DFT results

1. reaction CCHC* → CHC* + C* on Ru(0001) precovered with 3.9 CO per nm², 1.02 nm² cell: RPBE//rev-vdW-DF2 (remark: not checked against measurements) surface reaction energy ΔE, each adsorbate in its own cell -0.07 eV
2. GaSb (F-43m), (111) coherent twin boundary, a rotation twin, under 3% tensile strain along the plane's normal, counting the work against that constant stress, repeated every 36 Å: HSE06 on r2SCAN geometries (remark: not checked against measurements; a shift away from the gap comes only from the repetition) computed band gap reduction 0.001 eV, valence band maximum relative to that of the perfect crystal 0.009 eV, CBM shift relative to the perfect crystal 0.008 eV
3. CeO2 (Fm-3m), fluorite-type structure, in shear on (001) along [110], other stresses relaxed: DFT (r2SCAN) E_strain at shear strain γ = 21% 92.5 meV/atom
4. P in place of one Ti atom 0.6 Å below the Si/Ti-terminated C54-TiSi2(131) surface, axes a < b < c, P relaxes off the site: rev-vdW-DF2 (remark: run without spin, though it may be magnetic; metastable, as the impurity lies lower away from the site) Δz of P from the topmost clean-surface atoms (positive outward) -0.10 angstrom, deviation of the phosphorus atom from the regular lattice position 1.11 angstrom, P–Si nearest-neighbour distance 2.19 angstrom, AIM atomic charge q_P -1.34 e, maximum atomic displacement d_max in the host 0.97 angstrom